{"compound": "rubidium platinum telluride (RbPt₂Te₃)", "space_group": "R3̄m", "system": "(0001) surface", "method": "r2SCAN+rVV10", "specific surface energy [J/m^2]": 0.2}
{"compound": "calcium titanium tin oxide (Ca₇Ti₈SnO₂₄)", "space_group": "I4̄m2", "system": "(100) surface", "method": "r²SCAN", "specific surface energy [J/m^2]": 1.1}
{"compound": "Ti3VMo", "space_group": "P21/m", "system": "(10-3) surface", "method": "r²SCAN", "specific surface energy [J/m^2]": 2.3}
{"compound": "HfNi3", "space_group": "Pmmn", "system": "(021) surface, no spin", "method": "r2SCAN+rVV10", "specific surface energy [J/m^2]": 2.7}
{"compound": "ThSe3", "space_group": "P21/m", "system": "(001) surface", "method": "r2SCAN+rVV10", "specific surface energy [J/m^2]": 0.1}
{"compound": "Pb₃(AsO₄)₂ (lead(II) arsenate)", "space_group": "P2₁/c", "system": "(100) surface", "method": "r²SCAN", "specific surface energy [J/m^2]": 0.2}
{"compound": "SrBi3", "space_group": "Pm-3m", "system": "(110) surface", "method": "r²SCAN", "remark": "perhaps lowered by a distortion", "specific surface energy [J/m^2]": 0.4}
{"compound": "Zr5Sn3N", "space_group": "P63/mcm", "system": "(10-11) surface", "method": "r²SCAN", "specific surface energy [J/m^2]": 1.6}
{"compound": "V₃BO₆(001) surface", "space_group": "Pnma", "method": "r2SCAN+U", "specific surface energy [J/m^2]": 1.6}
{"compound": "ordered Hf₀.₂₅Zr₀.₇₅O₂(112) surface", "space_group": "P1̄", "method": "r²SCAN", "specific surface energy [J/m^2]": 1.2}
{"compound": "titanium aluminum boride (Ti₃AlB₄)", "space_group": "Pmmm", "system": "(001) surface", "method": "r2SCAN+rVV10", "specific surface energy [J/m^2]": 2.0}
{"compound": "MgNbFe₄ intermetallic", "space_group": "F4̄3m", "system": "(311) surface", "method": "r²SCAN", "specific surface energy [J/m^2]": 2.2}
{"compound": "Ti5CuSb3", "space_group": "P63/mcm", "system": "(0001) surface", "method": "r2SCAN+rVV10", "specific surface energy [J/m^2]": 1.7}
{"compound": "Ta3VCr7Al", "space_group": "P3m1", "system": "(01-13) surface, no spin", "method": "r²SCAN", "specific surface energy [J/m^2]": 3.1}
{"compound": "BaAuGa intermetallic", "space_group": "P6₃/mmc", "system": "(112̄4) surface", "method": "LDA", "specific surface energy [J/m^2]": 0.7}
{"compound": "Nb5Ni4P4", "space_group": "I4/m", "system": "(110) surface, no spin", "method": "r²SCAN", "specific surface energy [J/m^2]": 2.1}
{"compound": "ordered SbTe₀.₅S₂.₅(100) surface", "space_group": "Pmmn", "method": "r2SCAN+rVV10", "remark": "perhaps lowered by a distortion", "specific surface energy [J/m^2]": 0.3}
{"compound": "Sr8Mn3N8", "space_group": "C2/m", "system": "(11-1) surface", "method": "r²SCAN", "specific surface energy [J/m^2]": 0.7}
{"compound": "cesium hafnium selenide (Cs₂HfSe₃)", "space_group": "Cmcm", "system": "(112) surface", "method": "r2SCAN+rVV10", "remark": "perhaps lowered by a distortion", "specific surface energy [J/m^2]": 0.4}
{"compound": "inverse perovskite Sc₃AlC(310) surface", "method": "r2SCAN+rVV10", "specific surface energy [J/m^2]": 2.1}
{"compound": "AgCuZnSnTe₄(102) surface", "space_group": "I4̄", "method": "r²SCAN", "specific surface energy [J/m^2]": 0.3}
{"compound": "YRhGa intermetallic", "space_group": "Pnma", "system": "(101) surface", "method": "r²SCAN", "specific surface energy [J/m^2]": 1.3}
{"compound": "lead cadmium oxide (Pb₂₃CdO₂₄)", "space_group": "Amm2", "system": "(102) surface", "method": "r2SCAN+rVV10", "specific surface energy [J/m^2]": 0.4}
{"compound": "ZrW₂₄Mo₇ intermetallic", "space_group": "Fm3̄m", "system": "(111) surface", "method": "r²SCAN", "specific surface energy [J/m^2]": 3.5}